At the GGA-PBEsol level, an adsorbed Co monomer on I-modified Pt(111) (¼ ML I) (remark: the adatom is metastable, as it's lower once it enters or rearranges the surface; the added element's arrangement is assumed) shows a nearest-neighbor Pt distance at the lowest-energy site of 2.39 angstrom, a had at the global-minimum site (zero at the clean surface's outermost atom) of -0.29 angstrom, a q_Bader at the most stable adsorption site of 0.52 e and an adatom local spin magnetic moment, magnitude, by Hirshfeld analysis at the energetically most favourable site of 1.92 μB.
At the r2SCAN+rVV10 level, a single W adatom on 1 ML pseudomorphic Pt/Ir(111) (remark: the added element's arrangement is assumed) shows a nearest-neighbor Pt distance at the lowest-energy site of 2.36 angstrom, a had at the global-minimum site (zero at the clean surface's outermost atom) of 1.72 angstrom, a q_Bader at the most stable adsorption site of 0.98 e, an adatom local spin magnetic moment, magnitude, by Hirshfeld analysis at the energetically most favourable site of 0.79 μB and an energy of the hcp hollow relative to the fcc hollow of -0.004 eV.